{"compound": "TaPd6Te", "space_group": "P4/mmm", "system": "neutral Pd-on-Te antisite, 32-atom cell, from the pure elements", "method": "PBEsol", "E_f [eV]": 0.16}
{"compound": "Ba2NiAuAs2", "space_group": "P-6m2", "system": "neutral As vacancy (V_As) (next to 3 Ni), 24-atom cell, μi = μi(pure element)", "method": "PET-OMat-S (machine-learned potential)", "E_f [eV]": 2.22}
{"compound": "In4Sb3Se", "space_group": "I-42m", "system": "neutral In-on-Sb antisite (site 1 of 2), 32-atom cell, from the pure elements", "method": "LDA", "remark": "doubtful: it includes the strain energy of another functional's geometry", "E_f [eV]": -0.14}
{"compound": "PbSnSSe", "space_group": "Pm", "system": "neutral Pb-on-Sn antisite defect (Pb_Sn) (next to 3 Se), 32-atom cell, μi = μi(pure element)", "method": "LDA", "remark": "doubtful: it includes the strain energy of another functional's geometry", "E_f [eV]": -0.07}
{"compound": "Zr4C2SbAs", "space_group": "P-6m2", "system": "neutral interstitial O (O_i), 32-atom cell, μi = μi(pure element)", "method": "r2SCAN", "E_f [eV]": -2.07}
{"compound": "SnSiGe2", "space_group": "P-4m2", "system": "neutral Ge-on-Si antisite, 32-atom cell, from the pure elements", "method": "vdW-DF-C09", "remark": "doubtful: it includes the strain energy of another functional's geometry", "E_f [eV]": -0.07}
{"compound": "ScHf2TaC4", "space_group": "P2/m", "system": "neutral Hf vacancy (V_Hf) (site 1 of 2), 32-atom cell, μi = μi(pure element)", "method": "r2SCAN", "E_f [eV]": 9.18}
{"compound": "In6AlP6Sb", "space_group": "R3m", "system": "neutral Al-on-P antisite (site 5 of 6), 42-atom cell, from the pure elements", "method": "PBEsol", "remark": "doubtful: it relaxed to a cell whose proportions differ from the given one's by over 8%", "E_f [eV]": 2.46}
{"compound": "Rb2As3", "space_group": "Fmmm", "system": "neutral Rb vacancy (V_Rb) (10-fold site), 30-atom simulation cell, As-rich chemical potentials", "method": "HSE06", "remark": "doubtful: it includes the strain energy of another functional's geometry", "E_f [eV]": 0.92}
{"compound": "Y2Cu4GaAl3", "space_group": "P-4m2", "system": "neutral Al-on-Y antisite, 30-atom cell, from the pure elements", "method": "LDA", "remark": "doubtful: it includes the strain energy of another functional's geometry", "E_f [eV]": 2.98}
{"compound": "SrAgSi", "space_group": "P63/mmc", "system": "neutral Ag-on-Si antisite, 24-atom cell, from the pure elements", "method": "r2SCAN", "E_f [eV]": 0.27}
{"compound": "ZnPo", "space_group": "F-43m", "system": "neutral Po vacancy, 32-atom cell, Po-rich", "method": "PBEsol", "E_f [eV]": 2.64}
{"compound": "GaAl5As4Sb2", "space_group": "P2", "system": "neutral Ga-on-As antisite (site 1 of 3), 24-atom cell, from the pure elements", "method": "PBEsol+D3", "remark": "doubtful: it includes the strain energy of another functional's geometry", "E_f [eV]": 2.12}
{"compound": "InSb5Se4Te5", "system": "neutral In-on-Te antisite defect (In_Te) (site 3 of 5) in a sheet, 30-atom cell, μi = μi(pure element)", "method": "PBEsol", "E_f [eV]": 1.46}
{"compound": "La2MnPt3As4", "space_group": "P-4m2", "system": "neutral La vacancy (V_La), 30-atom cell, μi = μi(pure element)", "method": "r2SCAN", "remark": "not the ground state; doubtful: it includes the strain energy of another functional's geometry", "E_f [eV]": 3.68}
{"compound": "Ni2InSn", "space_group": "Pmm2", "system": "neutral In vacancy (V_In) (next to 2 In, 6 Ni and 1 Sn), 24-atom cell, μi = μi(pure element)", "method": "MS1", "remark": "doubtful: it includes the strain energy of another functional's geometry", "E_f [eV]": 1.94}
{"compound": "TaPdCu4", "space_group": "F-43m", "system": "neutral Pd-on-Ta antisite defect (Pd_Ta), 24-atom cell, μi = μi(pure element)", "method": "MACE-MPA-0 (machine-learned potential)", "E_f [eV]": 0.36}
{"compound": "Pd4NiCuSn2", "space_group": "Pmmm", "system": "neutral Sn vacancy (V_Sn), 32-atom cell, μi = μi(pure element)", "method": "PBEsol", "E_f [eV]": 2.72}
{"compound": "YSiTe3", "system": "neutral Si-on-Te antisite defect (Si_Te) in a sheet, 40-atom cell, μi = μi(pure element)", "method": "r2SCAN", "E_f [eV]": 3.38}
{"compound": "PbSnS2", "space_group": "C2/m", "system": "neutral Sn vacancy (V_Sn) (site 3 of 3), 48-atom cell, μi = μi(pure element)", "method": "PBEsol", "E_f [eV]": 0.97}
{"compound": "La6Sn2Te3S", "space_group": "P-1", "system": "neutral Sn-on-Te antisite defect (Sn_Te) (site 1 of 2), 36-atom cell, μi = μi(pure element)", "method": "PBEsol", "E_f [eV]": 1.84}
{"compound": "ordered W0.5Mo0.5Se2", "space_group": "R3m", "system": "neutral W-on-Mo antisite defect (W_Mo), 24-atom cell, μi = μi(pure element)", "method": "HSE06", "remark": "doubtful: it includes the strain energy of another functional's geometry", "E_f [eV]": 0.35}
{"compound": "lithium aluminum selenide", "space_group": "I-42d", "system": "neutral Se vacancy (V_Se), 32-atom cell, μi = μi(pure element)", "method": "rSCAN", "remark": "doubtful: it includes the strain energy of another functional's geometry", "E_f [eV]": 3.66}
{"compound": "TiTa3V8", "space_group": "P3m1", "system": "neutral vanadium vacancy (Vac_V) (site 2 of 4), 36-atom cell, μi = μi(pure element)", "method": "GAM", "remark": "doubtful: it includes the strain energy of another functional's geometry", "E_f [eV]": 2.57}
{"compound": "Ta4AlS8", "space_group": "I-4m2", "system": "neutral interstitial N (N_i), 26-atom cell, μi = μi(pure element)", "method": "PET-OMAD-S (machine-learned potential)", "E_f [eV]": 1.24}
{"compound": "Mg2RhSi", "space_group": "P6_3/mmc", "system": "neutral Si vacancy (V_Si), 32-atom cell, μi = μi(pure element)", "method": "PBEsol", "E_f [eV]": 2.74}
{"compound": "Mn2Pd9Al", "space_group": "P4/mmm", "system": "neutral Pd vacancy (site 1 of 4), 48-atom cell, from the pure elements", "method": "PBEsol", "E_f [eV]": 1.43}
{"compound": "Y2FeIrGa4", "space_group": "Amm2", "system": "neutral Ir-on-Y antisite defect (Ir_Y) (next to 2 Fe, 10 Ga, 3 Ir and 2 Y), 32-atom cell, μi = μi(pure element)", "method": "HSE06", "remark": "not the ground state; doubtful: it includes the strain energy of another functional's geometry", "E_f [eV]": 2.59}
{"compound": "TiV2Cr", "space_group": "P4/mmm", "system": "neutral V-on-Cr antisite, 32-atom cell, from the pure elements", "method": "PBEsol", "E_f [eV]": 0.14}
{"compound": "Ga4Al3As7", "space_group": "C2", "system": "neutral Ga vacancy (site 1 of 2), 56-atom cell, from the pure elements", "method": "r2SCAN+rVV10", "remark": "doubtful: it includes the strain energy of another functional's geometry", "E_f [eV]": 4.13}
{"compound": "LuFe4B", "space_group": "P6/mmm", "system": "neutral Lu vacancy (V_Lu) (20-fold site), 36-atom cell, μi = μi(pure element)", "method": "r2SCAN", "E_f [eV]": 5.09}
{"compound": "HfTiSnS6", "space_group": "Cm", "system": "neutral S vacancy (V_S) (next to 1 Sn and 2 Ti), 27-atom cell, μi = μi(pure element)", "method": "r2SCAN+rVV10+SOC", "E_f [eV]": 2.02}